Simulation summary

Cd3O2S [#9]
functional: r2SCAN
elastic stiffness constant C46: -10.2 GPa

NaC6O2Br4 [#14]
functional: r²SCAN+rVV10
elastic stiffness constant C44: 8.7 GPa
elastic stiffness constant C55: 9.3 GPa
elastic stiffness constant C66: 8.4 GPa
elastic stiffness constant C15: -2.0 GPa
elastic stiffness constant C25: -3.5 GPa
elastic stiffness constant C35: -0.5 GPa

Pd3NiZr3As4 [#6]
functional: r2SCAN
elastic stiffness constant C46: 3.0 GPa

FeMgF5 [#14]
functional: r²SCAN+U
elastic stiffness constant C44: 34.9 GPa
elastic stiffness constant C55: 31.2 GPa
elastic stiffness constant C66: 80.1 GPa
elastic stiffness constant C15: -2.2 GPa
elastic stiffness constant C25: 4.0 GPa
elastic stiffness constant C35: -14.1 GPa